According to DFT (r2SCAN), Sb on As's site at the perfect screw dislocation in GaAs (F-43m) (Burgers vector 1/2⟨110⟩, line along ⟨110⟩, core structure: glide set, reconstructed with a double period, one defect per 16.0 Å of line) has a d_min(Sb–X) in bulk, X = any neighboring atom, charge state 0 of 2.59 Å, a Lowdin charge of Sb, bulk defect in charge state 0 of 0.22 e and a relaxation volume Ω_rel in the bulk for charge state 0 of 11.3 Å³.